compound & theory & W$_{sep}$ [J/m^2] & smallest cross-interface atomic separation [Å] & interface dipole barrier [eV] \\
\hline
P-6m2 GaSe(0001) on P63/m Si3N4(0001) & r2SCAN+rVV10 & 0.413 & 2.73 & -1.43 \\